Simulation summary

With HSE06, we obtain for a neutral Te-on-Sn antisite in CdSn2Te3 in I4/mmm (30-atom cell) an electronic density of states near the Fermi level (within about 0.4 eV) of 0.155 states/eV per atom.

Calculations on CrLaCl<sub>3</sub>F<sub>3</sub> in Fmm2 with RS-DDH yield a maximum spin magnetic moment on a single atom of 2.588 μB.